Calculated properties

When Ba2O6PbTi (space group P1) is calculated with a learned potential, harmonic, on a structure that the potential relaxed and DFT didn't, the lowest Γ-point optical phonon frequency from a machine-learned potential (negative if imaginary) is 42 cm-1, the ML-potential frequency of the top Gamma-point phonon excluding the LO shift is 767 cm-1, the MLIP-predicted frequency of the softest cell-doubling mode (negative for an unstable mode) is 28 cm-1, the most negative phonon frequency (MLIP, 0 if no imaginary modes) is 0 cm-1, the maximum phonon frequency (machine-learning potential) is 770 cm-1 and the average phonon frequency from a machine-learning interatomic potential is 287 cm-1.
When Ca3CoO6Sc (space group R-3c) (element: Ca) is calculated with a learned potential, harmonic, on a structure that the potential relaxed and DFT didn't, the lowest Γ-point optical phonon frequency from a machine-learned potential (negative if imaginary) is 170 cm-1, the ML-potential frequency of the top Gamma-point phonon excluding the LO shift is 649 cm-1, the MLIP-predicted frequency of the softest cell-doubling mode (negative for an unstable mode) is 105 cm-1, the most negative phonon frequency (MLIP, 0 if no imaginary modes) is 0 cm-1, the maximum phonon frequency (machine-learning potential) is 681 cm-1 and the average phonon frequency from a machine-learning interatomic potential is 361 cm-1.